At the HISS level, a regular C-C bond with added F near the interface of SiO2 on the polar faces of 4H-SiC (model 4) (in the 4H-SiC, 1.1 Å away from interface 1 with SiO2, Si face (0001)) (remark: one site in one model; shallow levels aren't counted; the passivant doesn't stay bonded at the defect; the defect moves or rebonds away from this site) shows a most stable defect charge state at the valence-band edge of 4H-SiC of 1 e and a q at EF = E_CBM (4H-SiC) of -1 e.
According to TASK, an O vacancy near the interface of Al2O3 on 4H-SiC(0001) (0.5 Å into the amorphous Al2O3 from interface 2, the C face, (000-1), of 4H-SiC against Al2O3, at a site bonded to 1 Al + 1 C) (remark: one site in one model; shallow levels aren't counted) has a most stable defect charge state at the valence-band edge of 4H-SiC of 0.00 e and a q at EF = E_CBM (4H-SiC) of -2 e.